Computed values

| Crystal | Space group | Case | Theory | Remark | Result |
|---|---|---|---|---|---|
| GaHg2NaS4 | #121 | - | PBEsol | - | hole mass (harmonic mean over directions) 0.329 m_e |
| VCa6SO7 | #216 | - | r2SCAN | - | energy of formation -2.84 eV per atom |
| C4Br4S3 | #2 | - | rVV10 | without LO-TO splitting | top optical phonon 1360 cm⁻¹ |
| Ga2Co3Ni3 | #47 | - | PBEsol | - | bulk modulus 207 GPa |
| TaScP2 | #123 | - | OFR2 | - | density of states within about 0.2 eV of the Fermi level 0.490 states/eV per atom; mean Fermi velocity 6.811 10⁵ m/s |
| Rh2V | #139 | - | PBEsol | - | density of states within about 0.2 eV of the Fermi level 1.166 states/eV per atom; mean Fermi velocity 3.971 10⁵ m/s; shear modulus (Hill average) 106.2 GPa; Young's modulus (Hill average) 280.7 GPa; elastic constant C11 456.0 GPa; elastic constant C12 112.3 GPa |
| GaNi6Fe5 | #12 | - | PBEsol | - | lowest optical phonon at the zone centre (negative if imaginary) 118.4 cm⁻¹ |
| Al6CuPt | #123 | at 6 GPa | r2SCAN | - | density of states within about 0.2 eV of the Fermi level 0.333 states/eV per atom |
| MnPd3Ni4 | Immm | on the lattice of MnPd3Cu4 | PBEsol | - | net moment 0.94 μB per atom |
| CuPtCo4 | #174 | - | PET-OMat-S (machine-learned potential) | - | volume 11.9 Å³ per atom |
| Zr2NiSi3 | Fmmm | - | PBEsol+DMFT | - | largest lasting moment of a d shell in the paramagnet 0.000 μB; largest instantaneous moment of a d shell 0.942 μB; mass enhancement of the quasiparticles 1.033 |
| ZnRu2Nb | #225 | - | MACE-MPA-0 (machine-learned potential) | - | energy of formation -0.25 eV per atom |
| Pt3Ta | #221 | -2% biaxial strain in the (110) plane | optB88-vdW | - | density of states within about 0.2 eV of the Fermi level 1.136 states/eV per atom; mean Fermi velocity 2.579 10⁵ m/s |
| Fe4PtNi3 | C2/m | - | WC | - | net moment 1.62 μB per atom |
| Pt3Hf2SSe9 | #8 | - | rMS-RPBEl | - | hole mass (harmonic mean over directions) 0.671 m_e |
| Fe5Co2Pd | I-4m2 | - | PBEsol | - | density of states within about 0.2 eV of the Fermi level 0.950 states/eV per atom; spin polarisation near the Fermi level -55.83 %; largest spin moment on one atom 2.666 μB |
| Y3La5Sb8 | #166 | +2.25% biaxial strain in the (0001) plane | HSE06 | - | calculated band gap 0.00 eV |
| TaB | #62 | - | r2SCAN | - | density of states within about 0.2 eV of the Fermi level 0.178 states/eV per atom; shear modulus (Hill average) 227.9 GPa; Young's modulus (Hill average) 545.8 GPa; Poisson's ratio (Hill average) 0.197; longitudinal speed of sound in a polycrystal 6.533 km/s; transverse speed of sound in a polycrystal 4.012 km/s |
| Sr3Ga3Ge2TaO14 | P321 | +3% biaxial strain in the (0001) plane | TM | - | mean electron mass 0.39 electron masses |
| MnCoZn2 | I4/mmm | at 9 GPa | LDA | - | volume 11.1 Å³ per atom |
| Xe | #229 | at 2 GPa | TASK | doubtful | hole mass (harmonic mean over directions) 1.212 m_e |
| Sn4C2AsSe | #187 | - | r2SCAN | - | density 7.204 g/cm³; mean distance to the nearest neighbour 2.566 Å; lattice constant a 3.674 Å; lattice constant c 12.88 Å; mean distance from the Sn site to its 3 nearest neighbours 2.490 Å |
| AlGaIn6N8 | #156 | - | rSCAN | - | calculated smallest direct gap 0.690 eV |
| KHgBr3 | Pm-3m | - | PBEsol | - | calculated band gap 0.00 eV |
| Li2MgCl2Br2 | Cmmm | - | vdW-DF2 | - | mean electron mass 0.34 electron masses |
| MoTi2C2 | #187 | - | HSE12 | - | calculated band gap 0.00 eV |
| PtNbZr2S8 | #44 | - | optPBE-vdW | doubtful: it includes the strain energy of another functional's geometry | energy of formation -1.10 eV per atom |
| B2PAs | I-42d | -0.8% uniaxial strain along [001] | PET-MAD-S 1.6 (machine-learned potential) | - | energy relative to the unstrained cell 0.669 meV/atom; uniaxial stress, positive in tension -2.078 GPa |
| thiourea (CH4N2S) | #62 | +2.4% uniaxial strain along [001], other dimensions held | r2SCAN+D3(BJ) | doubtful | hole mass (harmonic mean over directions) 1.351 m_e |
| Ba2PtCu | P21/m | - | r2SCAN | - | energy of formation -0.48 eV per atom |
| AlGaB2As4 | #1 | - | r2SCAN | - | energy of formation -0.10 eV per atom |
| PbSiAs2 | #156 | - | PBEsol | - | energy of formation 0.26 eV per atom |